First-principles data

(101) face of alpha-cristobalite SiO₂ carrying 4.9 hydroxyls per square nanometre as single silanols, surface O atom (bonded to H and Si, and to W of the adsorbate; donating an H bond to O; 0.3 Å below the adsorbate-free surface's top heavy atom) beside the adsorbed product of the step O-WF5* + Si2H6 → O-WHF4* + SiH2(SiH3)F (earlier: WF6 binds at O-H and loses F as HF), θ = 0.61 nm⁻² by r2SCAN ΔSCF on r2SCAN+rVV10 geometries (remark: its lab check passed, but had no case like this; the product may have lower forms) -> core-level O 1s binding energy (from the vacuum level of the adsorbate-free surface, calibrated to one measured line) 538.72 eV, core-level O 1s binding-energy shift (relative to the substrate's own line) 0.75 eV, initial-state part of the O 1s shift (relative to the substrate's own line) 0.65 eV, final-state (screening) part of the O 1s shift (relative to the substrate's own line) 0.10 eV